1. clean (111)-oriented Cu2O surface, surface Cu atom (bonded to O, and to N of the adsorbate; 0.3 Å below the adsorbate-free surface's top heavy atom) beside intact adsorbed SiMe3(NMe2), surface coverage 0.81 nm⁻²: HSE06 ΔSCF on r2SCAN+rVV10 geometries (remark: its lab check passed, but had no case like this; another termination may be more stable; the surface is metastable, as it has a lower form; less sure for a transition metal in a compound) ΔEB(Cu 2p3/2) relative to the substrate line 0.35 eV